At the PET-OMat-S+D3(BJ) (machine-learned potential) level, Hf3Zr2S6Se4 (P3m1) (pressure: 2 GPa) (remark: without LO-TO splitting) shows a highest optical phonon frequency at Γ of 347 cm-1.

According to r²SCAN, Si2CN4 (Aea2) (+2.25% [001]/[100] shear strain) (remark: without LO-TO splitting) has a highest optical phonon frequency at Γ of 2336 cm-1.

According to PBEsol, TiTaAu (P4/nmm) (remark: without LO-TO splitting) has a highest optical phonon frequency at Γ of 252 cm-1.

According to PBEsol, Ta2Nb2CN (Imm2) (remark: without LO-TO splitting) has a highest optical phonon frequency at Γ of 681 cm-1.

According to HISS, MgCd3S4 (R3m) (under biaxial strain of -1.5% in the (10-10) plane) (remark: without LO-TO splitting) has a highest optical phonon frequency at Γ of 384 cm-1.

At the r²SCAN level, Cu2ZrP2 (P-3m1) (remark: without LO-TO splitting) shows a highest optical phonon frequency at Γ of 351 cm-1.

At the r²SCAN level, Nb2CrCu (Fm-3m) (remark: without LO-TO splitting) shows a highest optical phonon frequency at Γ of 248 cm-1.

According to HSE06, discandium carbide (Sc2C) (P-3m1) (under biaxial strain of +1% in the (0001) plane) (remark: without LO-TO splitting) has a highest optical phonon frequency at Γ of 455 cm-1.

At the MACE-MPA-0 (machine-learned potential) level, InGa3NSb3 (Cm) (remark: without LO-TO splitting) shows a highest optical phonon frequency at Γ of 575 cm-1.

According to MACE-MPA-0 (machine-learned potential), CuAlSnSe4 (I-4) (remark: without LO-TO splitting) has a highest optical phonon frequency at Γ of 313 cm-1.

At the HSE06 level, Ta2SiB (P63/mmc) (remark: without LO-TO splitting) shows a highest optical phonon frequency at Γ of 675 cm-1.

According to r²SCAN, cristobalite-type boron arsenate (under biaxial strain of +1.2% in the (110) plane) (remark: without LO-TO splitting) has a highest optical phonon frequency at Γ of 982 cm-1.

At the BEEF-vdW level, VIr3 (Pm-3m) (at 3 GPa) (remark: without LO-TO splitting) shows a highest optical phonon frequency at Γ of 180 cm-1.

At the r²SCAN level, Na2MnSnI6 (R3) (remark: without LO-TO splitting) shows a highest optical phonon frequency at Γ of 147 cm-1.

According to PBEsol, Zr4AuAlN2 (P-6m2) (remark: without LO-TO splitting) has a highest optical phonon frequency at Γ of 518 cm-1.

According to PBEsol, BaCu2Se2 (P-3m1) (remark: without LO-TO splitting) has a highest optical phonon frequency at Γ of 188 cm-1.

According to r²SCAN, Au2Ga2SSe3 (C2) (remark: doubtful: this method may have relaxed the cell to another structure than the given one; without LO-TO splitting) has a highest optical phonon frequency at Γ of 338 cm-1.

At the PBEsol level, LiSr2CuBi2 (P-6m2) (remark: without LO-TO splitting) shows a highest optical phonon frequency at Γ of 385 cm-1.

At the r²SCAN level, Ca2AlAsO6 (Fm-3m) (at the lattice parameters of Sr2AlAsO6) (remark: without LO-TO splitting) shows a highest optical phonon frequency at Γ of 807 cm-1.

At the PET-OMat-S (machine-learned potential) level, Ba2FeH6 (Fm-3m) (remark: without LO-TO splitting) shows a highest optical phonon frequency at Γ of 1572 cm-1.

At the PBEsol level, AgCuAl2Se4 (I-4) (at 4 GPa) (remark: without LO-TO splitting) shows a highest optical phonon frequency at Γ of 387 cm-1.

According to PBEsol, ScHfCu2 (I4/mmm) (remark: without LO-TO splitting) has a highest optical phonon frequency at Γ of 226 cm-1.

At the rev-vdW-DF2 level, rocksalt scandium monosulphide (under uniaxial strain of -2.25% in the [001] direction, other dimensions fixed) (remark: without LO-TO splitting) shows a highest optical phonon frequency at Γ of 370 cm-1.

According to PET-OMAD-S (machine-learned potential), MgCd4Se5 (R3m) (+2.4% biaxial strain in the (0001) plane) (remark: without LO-TO splitting) has a highest optical phonon frequency at Γ of 284 cm-1.

At the PET-OMAD-S+D3(BJ) (machine-learned potential) level, MgLiVO4 (Cmcm) (at 2.5 GPa) (remark: without LO-TO splitting) shows a highest optical phonon frequency at Γ of 919 cm-1.

According to PBEsol, TaVGa2 (Amm2) (-0.8% biaxial strain in the (001) plane) (remark: without LO-TO splitting) has a highest optical phonon frequency at Γ of 318 cm-1.

At the HSE06 level, TaPd (P4/nmm) (under biaxial strain of +1.5% in the (001) plane) (remark: without LO-TO splitting) shows a highest optical phonon frequency at Γ of 197 cm-1.

At the r²SCAN level, WFe3Si2 (P4/mmm) (under uniaxial strain of +1.5% in the [100] direction, other dimensions fixed) (remark: without LO-TO splitting) shows a highest optical phonon frequency at Γ of 462 cm-1.

According to PBEsol, manganese aluminum germanide (MnAlGe) (Pnma) (at the lattice parameters of MnAlSi) (remark: without LO-TO splitting) has a highest optical phonon frequency at Γ of 491 cm-1.

At the PET-OMat-S (machine-learned potential) level, BeCN2 (I-4m2) (remark: without LO-TO splitting) shows a highest optical phonon frequency at Γ of 2134 cm-1.

At the r²SCAN level, Sc2InGaO6 (P-3m1) (under uniaxial strain of -3% in the [0001] direction, other dimensions fixed) (remark: without LO-TO splitting) shows a highest optical phonon frequency at Γ of 696 cm-1.

According to HSE06, MnFeCoSn (Pmmm) (at the lattice parameters of MnCoRuSn) (remark: doubtful; without LO-TO splitting) has a highest optical phonon frequency at Γ of 266 cm-1.